{"formula": "wz-ZnO with Zr and compensating vacancies on 4.17% and 4.17% of the cation lattice sites, respectively", "case": "zero pressure, one Zn44Zr2O48 SQS", "xc": "DFT-PBEsol", "remark": "not checked against measurements; the gap is narrow, which makes responses unsure", "piezoelectric coupling coefficient k_t^2 [%]": 5.6}
{"formula": "wz-Zn0.67Mg0.33O with Si and compensating vacancies on 2.08% and 2.08% of the cation lattice sites, respectively", "case": "zero pressure, one Zn30Mg16SiO48 SQS", "xc": "DFT-PBEsol", "remark": "not checked against measurements", "piezoelectric coupling coefficient k_t^2 [%]": 12.0}